ScP [P6̄m2] by RPA@r2SCAN -> E − E(NiAs-type) 237.3 meV per atom
NbS [P6₃/mmc], started as wurtzite by LDA (VWN) (remark: doubtful: it includes the strain energy of another functional's geometry) -> E − E(NiAs-type) 539.4 meV per atom
SnTe [Pnma] by MS2 (remark: doubtful: it includes the strain energy of another functional's geometry) -> E − E(NiAs-type) -35.47 meV per atom